Computed values

TiNi4Ga (F-43m), on the lattice of ZrNi4Ga; BEEF-vdW; density of electronic states g(E) within roughly 0.2 eV on either side of the Fermi level 1.037 states/eV per atom
orthorhombic ordered ZnSe0.6Te0.4 (#44); SevenNet-0+D3(BJ) (machine-learned potential); average volume per atom 24.8 Å³ per atom
trigonal Cd6SeTe5 (#156); hybrid DFT (HSE06); computed Eg (direct) 1.271 eV
orthorhombic W2VSi2Ge (#65); hybrid DFT (HSE06); density of electronic states g(E) within roughly 0.2 eV on either side of the Fermi level 0.513 states/eV per atom
Mg2Cu3Si (R-3m); DFT (r2SCAN); lowest zone-center optical phonon frequency (negative if imaginary) 107.9 cm⁻¹
rhombohedral Al2GaSb3 (aluminum gallium antimonide) (#146); DFT (r2SCAN); enthalpy of formation -0.25 eV per atom
Cd2Mg3S2Te3 (R3m), +1% biaxial strain in the (0001) plane; DFT (r2SCAN) (remark: without LO-TO splitting); ω_max(Γ) 307 cm⁻¹
orthorhombic LuTiNO2 (#24), with the lattice vectors of LaTiNO2; r2SCAN+D3(BJ) (remark: without LO-TO splitting); ω_max(Γ) 791 cm⁻¹
orthorhombic GeSiC (#44); vdW-DF-cx; density of electronic states g(E) within roughly 0.2 eV on either side of the Fermi level 0.082 states/eV per atom
trigonal CsK2Cl3 (cesium potassium chloride) (#164); hybrid DFT (HSE06); lowest zone-center optical phonon frequency (negative if imaginary) 51.28 cm⁻¹
hexagonal-diamond Ge (P63/mmc); hybrid DFT (HSE06); computed Eg (direct) 0.316 eV
K2HgCl4 (C2/m); DFT (r2SCAN); a 14.11 Å; unit cell dimension b 4.190 Å; c-axis length 8.018 Å; volumetric mass density 3.417 g cm⁻³; average nearest-neighbour interatomic distance 2.761 Å; β angle of the conventional unit cell 120.4 deg